Simulation summary

[optPBE-vdW] Cu1 Hf1 Ir2 [P4/mmm]: second-order elastic constant C13 = 179.8 GPa, second-order elastic constant C33 = 313.0 GPa, second-order elastic constant C44 = 117.6 GPa, Hill-averaged Poisson ratio = 0.305, longitudinal wave speed cL in a polycrystal = 4.562 km s⁻¹, polycrystalline transverse sound velocity = 2.418 km s⁻¹
[optB86b-vdW] YPtAu2 [P4/mmm]: DOS within ~0.2 eV of EF = 0.662 states/eV per atom, average Fermi velocity = 4.753 10⁵ m/s